[PBEsol on HSE06 geometries] Si(001) with an overlayer of SiO2, model's only Si atom bonded to three O and one H in the amorphous SiO2 in a stack (remark: atoms' shifts narrowly missed their lab check; one small model of the interface; the frozen core made Si's shifts 12% too large in test molecules; includes this model's interface dipole): initial-state Si 2p binding-energy shift (relative to the mean line inside the Si) = 0.91 eV
[PBEsol on HSE06 geometries] Si(001) with an overlayer of Si2N2O, model's only Si atom bonded to three Si and one O in the Si in a stack (remark: atoms' shifts narrowly missed their lab check; one small model of the interface; the frozen core made Si's shifts 12% too large in test molecules): initial-state Si 2p binding-energy shift (relative to the mean line inside the Si) = 0.89 eV
[PBEsol on HSE06 geometries] HfO2/N-incorporated SiO2 on (001) silicon, model's only Si atom bonded to three N and one O in the amorphous SiO2 on the channel's lower face in a stack (remark: atoms' shifts narrowly missed their lab check; one small model of the interface; the frozen core made Si's shifts 12% too large in test molecules; includes this model's interface dipole): initial-state Si 2p binding-energy shift (relative to the mean line inside the Si) = 0.33 eV
[PBEsol on HSE06 geometries] film of SiO2 on (110) Si0.75Ge0.25 fully strained to Si, model's only Si atom bonded to two O, one H and one Si in the Si0.75Ge0.25 in a stack (remark: atoms' shifts narrowly missed their lab check; one small model of the interface; the frozen core made Si's shifts 12% too large in test molecules): initial-state Si 2p binding-energy shift (relative to the mean line inside the Si0.75Ge0.25) = 0.51 eV
[PBEsol on r²SCAN geometries] amorphous SiO2 between Ru(0001) electrodes with 1.1 more O per nm², model's only Si atom bonded to three O and one Ru in the amorphous SiO2 in a stack (remark: atoms' shifts narrowly missed their lab check; one small model of the interface; the shift's zero is unsure by a few tenths of an eV; the frozen core made Si's shifts 12% too large in test molecules): initial-state Si 2p binding-energy shift (relative to the mean line 3 to 5.5 Å from the metal in the amorphous SiO2) = -0.03 eV
[PBEsol on HSE06 geometries] SiO2 on the (0001) and (000-1) surfaces of 4H-SiC, model's only Si atom bonded to three O and one H in the amorphous SiO2 in a stack (remark: atoms' shifts narrowly missed their lab check; one small model of the interface; the frozen core made Si's shifts 12% too large in test molecules; includes this model's interface dipole): initial-state Si 2p binding-energy shift (relative to the mean line inside the 4H-SiC) = 0.18 eV
[PBEsol on HSE06 geometries] SiO2/Si3N4, model's only Si atom bonded to two N, one H and one O in the amorphous Si3N4 in a stack (remark: atoms' shifts narrowly missed their lab check; one small model of the interface; the frozen core made Si's shifts 12% too large in test molecules): silicon 2p core-level binding-energy shift (initial state) from the average over the amorphous Si3N4 interior = -0.30 eV
[PBEsol on HSE06 geometries] film of SiO2 on (001) Si0.5Ge0.5 fully strained to Si, model's only Si atom bonded to three O and one Ge in the Si0.5Ge0.5 in a stack (remark: atoms' shifts narrowly missed their lab check; one small model of the interface; the alloy is an ordered stand-in; the frozen core made Si's shifts 12% too large in test molecules): initial-state Si 2p binding-energy shift (relative to the mean line inside the Si0.5Ge0.5) = 1.65 eV